DFT results

Task: estimate the AM05 result for Hf2ZrSnO8 (P-42m).
Answer: energy relative to the composition-weighted average of Zr$_{3}$SnO$_{8}$ and Hf$_{3}$SnO$_{8}$ in their P$\bar{4}$3m forms 0.021 meV per atom

Task: estimate the WC result for tetragonal SnZr$_{2}$HfO$_{8}$ (#111) (remark: doubtful: it includes the strain energy of another functional's geometry).
Answer: energy relative to the composition-weighted average of Zr$_{3}$SnO$_{8}$ and Hf$_{3}$SnO$_{8}$ in their P$\bar{4}$3m forms 0.265 meV per atom